Calculated properties

| compound | space group | functional | remark | ΔH_f [eV per atom] |
|---|---|---|---|---|
| Li2ZrGeN2O2 | Pmm2, #25 | DFT (PBEsol) | - | -1.5 |
| Sr2SiS4 | Ama2 | r2SCAN meta-GGA | - | -1.8 |
| vanadium iridium silicide (VIrSi) | F-43m, #216 | DFT (PBEsol) | - | -0.6 |
| ordered Al1.5Ga0.5PBi | C2, #5 | PET-MAD-S 1.6 (machine-learned potential) | - | -0.3 |
| ordered Rb0.5Na0.5InBr2 | P2/m, #10 | r²SCAN+SOC | - | -1.4 |
| InPS2Se2 | C2, #5 | DFT-LDA | doubtful: it includes the strain energy of another functional's geometry | -0.3 |
| Y6Ge3Se2S | C2/m | SOGGA | - | -1.5 |
| cadmium tin antimonide (CdSnSb2) | I-42d, #122 | MACE-MPA-0 (machine-learned potential) | - | 0.0 |
| ordered Mg0.5Cd0.25Zn0.25O | R-3m, #166 | DFT-LDA | doubtful: it includes the strain energy of another functional's geometry | -2.3 |
| Ti3CuN | P63/mmc | DFT (PBEsol) | - | -0.8 |
| Y5Si2O12 | C2/m | DFT (PBEsol) | - | -3.3 |
| ordered Zr1.5Ti1.5C2 | C2, #5 | optPBE-vdW | - | -0.7 |